Simulation summary

Within HSE06 on r2SCAN geometries, an In atom (neighbours O at 2.13, 2.13, 2.21, 2.21, 2.27 and 2.32 Å; nearest metal Ga at 3.04 Å; 3.41 Å from the defect) at an O vacancy (charge +1; the missing O was bonded to 1 In, 1 Ga and 1 Zn; nearest metals Ga at 1.9 Å, Zn at 2.0 Å, In at 2.6 Å, In at 3.1 Å and Ga at 3.4 Å) in amorphous In-Ga-Zn-O (In:Ga:Zn = 1:2:1) (remark: not checked against measurements; a learned potential made the glass; this method's Ga and In couplings were 30 to 70% too small in two measured radicals; the isotropic part lacks core polarization; this form is never the stable one in HSE06) is found to have an a_iso(¹¹⁵In) of 55.1 MHz, a ¹¹⁵In hyperfine coupling tensor principal component (smallest in magnitude) of 54.8 MHz, an intermediate-magnitude principal value of the ¹¹⁵In hyperfine tensor of 54.9 MHz and a largest-magnitude eigenvalue of the In-115 hyperfine matrix of 55.5 MHz.

Within r2SCAN+rVV10, an inhibitor layer of butylphosphonic acid (bound by BuPO3H2 + OH* → PC4H10O3* + H2O) on a-SiO₂ (4.1 OH/nm²) (surface cell area 1.45 nm², 0.7 molecules nm⁻²) (remark: one patch of a glass that a learned potential made; the reference surface relaxed to a lower form; the slab has a lower form) is found to have an average O-Si distance in the surface bonds of 1.64 Å, a mean Bader charge of the largest adsorbed fragment of a molecule of -0.83 e and a change in the surface-normal dipole moment per cell compared with the uninhibited surface, positive if its positive end is on the vacuum side of 0.11 e Å.

P segregant at the coincidence interface between Rh(111) and β-Si₃N₄(0001) (most open Rh site, solute density 1/1.56 nm⁻², coincidence cell 25:3, twist 30°, ε(Si₃N₄) = 2%, 2%) was studied in r²SCAN (remark: not checked against measurements; an idealized interface, with no sites tried inside the Si3N4), where its E_seg relative to a substitutional site in bulk Rh (negative if bound) equals -1.08 eV.

the gas-phase reaction Ti(NEtMe)4 + NH3 → Ti(NH2)(NEtMe)3 + HNEtMe was studied in transition-state theory on PBE0-D3(BJ) (remark: not checked against measurements; the barrier from the reactants' complex may be much higher), where its log10 of the pseudo-first-order rate constant in s⁻¹ at 100 Pa of co-reactant and 200 °C equals -4.4, its log10 of the pseudo-first-order rate constant in s⁻¹ at 100 Pa of co-reactant and 300 °C equals -3.4 and its log10 of the pseudo-first-order rate constant in s⁻¹ at 100 Pa of co-reactant and 400 °C equals -2.7.

the isolated neutral Ar–Hg diatomic system (lowest state found, impact parameter b = 0, vs. Ecm) was studied in scalar-relativistic r2SCAN (remark: not checked against measurements), where its distance of closest approach at 1000 eV equals 0.625 Å and its distance of closest approach at 3000 eV equals 0.438 Å.

Hydrogen trapped by the titanium vacancy in Ti₂N (P4₂/mnm) was studied in RPBE on rescaled r2SCAN geometries (remark: not checked against measurements), where its log10 of the vacancy concentration per host atom required to trap 50% of the H at 100 °C equals -5.3, its log10 of the vacancy concentration per host atom required to trap 50% of the H at 400 °C equals -3.2 and its log10 of the vacancy concentration per host atom required to trap 50% of the H at 800 °C equals -2.3.

Within rev-vdW-DF2, SiF(CH₃)₃(a) → Si(CH₃)₃(a) + F(a) on the Mo(110) facet (remark: not checked against measurements) is found to have a reaction energy with each species adsorbed separately of -0.56 eV.

the reaction Ta(HN(CH3)2)(N(CH3)2)(NH2)* → Ta(N(CH3)2)(NH2)* + HN(CH3)2* on N-terminated ε-TaN(10-11) was studied in harmonic transition-state theory on r2SCAN+rVV10//rev-vdW-DF2 (remark: the same calculation in rev-vdW-DF2 missed its lab check on barriers), where its log10 of the forward rate constant in s⁻¹ at 200 °C equals 6.2, its log10 of the forward rate constant in s⁻¹ at 300 °C equals 7.6, its log10 of the forward rate constant in s⁻¹ at 400 °C equals 8.7 and its log10(k_rev/s⁻¹) at 300 °C, per site at unit coverages equals 1.5.

Within RPBE//r2SCAN+rVV10, a neutral Sn atom on Si's site in clean Si(001)-(2×1) capped with a single atomic layer of Sb (2.36 nm² surface cell) (remark: r2SCAN+rVV10 missed its lab check) is found to have a ΔE(9→2), negative when favorable of -0.35 eV, a third-layer segregation energy between the dimer rows, referenced to the ninth layer, negative if favourable of -0.28 eV, a segregation energy from the ninth to the fourth atomic layer (between the dimer rows), negative if favourable of -0.20 eV, a layer-9-to-layer-4 segregation energy, beneath-dimer-row position, negative values favour segregation of 0.13 eV and a ΔE(9→6), negative when favorable of -0.01 eV.

Mg at the coincidence interface between Cu(111) and bcc Ta(110) (solute coverage 1 atom per 0.78 nm², 14:10 coincidence cell, 10.2° rotation, Ta strained 3.1% and -2.7%) was studied in r²SCAN (remark: not checked against measurements; an idealized interface, with no sites tried inside the Ta; the conductor would break within itself first), where its surface segregation energy of the solute at the Ta fracture surface relative to a substitutional site in bulk Cu (negative = favorable) equals -0.38 eV.

Within ωB97M(2)//PBE0-D3(BJ), the gas-phase reaction WO2 → WO + O (remark: not checked against measurements; spin-orbit coupling is treated only roughly; a ground state's spin is unsure) is found to have a reaction enthalpy ΔrH at T = 298 K of 666.6 kJ mol⁻¹.

the reaction H2* + Br* → HBr* + H* on Si-terminated TaSi2(10-12) was studied in optB88-vdW//rev-vdW-DF2 (remark: the same calculation in rev-vdW-DF2 missed its lab check; a lower path, on which other bonds change too, may exist), where its ΔE‡ from the separately adsorbed reactants equals 1.27 eV.